Within HSE06+D3(BJ), monoclinic CdSb$_{2}$S$_{4}$ (C2/m) is found to have an E$_{form}$ of -0.50 eV per atom.

tetragonal SrAl$_{2}$S$_{4}$ (I422) was studied in DFT-LDA, where its E$_{form}$ equals -1.57 eV per atom.

Within r²SCAN, tetragonal AgNaCdSiS$_{4}$ (I$\bar{4}$) is found to have an E$_{form}$ of -0.82 eV per atom.

Within OFR2, rhombohedral InGa$_{4}$AsSb$_{4}$ (R3m) (remark: doubtful: it includes the strain energy of another functional's geometry) is found to have an E$_{form}$ of -0.18 eV per atom.

triclinic In$_{6}$N$_{2}$P$_{2}$SbAs (P1) was studied in DFT-LDA (remark: doubtful: it includes the strain energy of another functional's geometry), where its E$_{form}$ equals -0.07 eV per atom.

hexagonal Ba$_{3}$As$_{2}$Bi (P$\bar{6}$2m) was studied in GGA-PBEsol, where its E$_{form}$ equals -0.98 eV per atom.

Within DFT-LDA, orthorhombic In$_{3}$GaN$_{2}$As$_{2}$ (Cmm2) (remark: doubtful: it includes the strain energy of another functional's geometry) is found to have an E$_{form}$ of -0.04 eV per atom.

Within HSE, Ba2ScAuO6 (Fm-3m) is found to have an E$_{form}$ of -2.08 eV per atom.

orthorhombic Mg$_{2}$RuGa (Imm2) was studied in SCAN (remark: doubtful: it includes the strain energy of another functional's geometry), where its E$_{form}$ equals -0.28 eV per atom.

tetragonal Ti$_{6}$Nb$_{4}$CoPd (I4/mmm) was studied in GGA-PBEsol, where its E$_{form}$ equals -0.13 eV per atom.

Within r2SCAN+rVV10, orthorhombic La$_{2}$Ir$_{2}$Zn (Immm) is found to have an E$_{form}$ of -0.69 eV per atom.

hexagonal Zr$_{2}$W$_{3}$N$_{5}$ (P$\bar{6}$m2) was studied in r²SCAN, where its E$_{form}$ equals -0.85 eV per atom.

Within DFT-LDA, tetragonal CaAg$_{2}$Sn (P4/mmm) is found to have an E$_{form}$ of -0.29 eV per atom.

NaSbOCl4 (C2/m) was studied in HSE06+D3(BJ), where its E$_{form}$ equals -1.26 eV per atom.

tetragonal TaNi$_{2}$Cu (I$\bar{4}$m2) was studied in SevenNet-l3i5 (machine-learned potential), where its E$_{form}$ equals -0.18 eV per atom.

monoclinic Rb$_{2}$Li$_{2}$Cd$_{2}$Se$_{3}$S (C2) was studied in PET-MAD-S 1.6 (machine-learned potential), where its E$_{form}$ equals -1.24 eV per atom.